Computed values

## Rh9BiP5 in P2, far pair
HSE06 results
DOS within ~0.4 eV of EF: 0.304 states/eV per atom

## CuZn2Al in I4/mmm
HSE06 results
calculated band gap Eg: 0.00 eV

## HfMo2N3(10-10) surface in P6322, 13.0 Å film
r²SCAN results
DOS within ~0.2 eV of EF: 0.348 states/eV per atom

## YScN2(010) surface in C2/m, 14.9 Å film
r²SCAN results
electron affinity: 2.58 eV

## Sc5Pt4Zn in P4/mmm
r²SCAN results
mean atomic volume: 17.8 Å³/atom

## BaZnO2 in Pnma, (100) surface, 11.9 Å film
HISS+SOC results
calculated lowest direct band-gap energy E_dir: 2.955 eV

## MgHfZrIn in Pmmm
GGA-PBEsol results
mean atomic volume: 20.9 Å³/atom

## Ra2PbTeO6 in Fm-3m, Al atom occupying a Pb lattice site, 1 in 4
mBEEF results
remark: doubtful
energy of substitution: -0.68 eV

## Ir4Co in I4/m, (110) surface, 8.4 Å film
LDA results
workfunction: 4.87 eV

## ZrNbAlC in P-3m1
GGA-PBEsol results
remark: without LO-TO splitting
top zone-centre optical mode: 627 1/cm

## Ni3ZnC in Pm-3m, Ge substituting for C, 1 in 8
LDA results
remark: doubtful: it includes the strain energy of another functional's geometry
energy of substitution: 1.28 eV

## TaWSi in P-62m
WC results
calculated band gap Eg: 0.00 eV

## CaAsP2 in P-1, neutral As vacancy defect, 32-atom cell
SCAN results
calculated ε(lowest unoccupied) − ε(highest occupied): 0.000 eV

## Mg3Sc4Rh in P4/mmm, (110) surface, 4.6 Å film
GGA-PBEsol results
calculated band gap Eg: 0.00 eV

## Ca4Al2N(110) surface in I41/amd, 8.5 Å film
r²SCAN+D3(BJ)-ATM results
DOS within ~0.2 eV of EF: 0.399 states/eV per atom

## CsMo3S3 in P63/m, Ru atom occupying a Mo lattice site, 1 in 12
SOGGA results
remark: doubtful: the moment doesn't fit the electron count, so bands are partly filled on this k-mesh
cell spin magnetic moment: 1.331 μB
largest on-site spin moment: 0.376 μB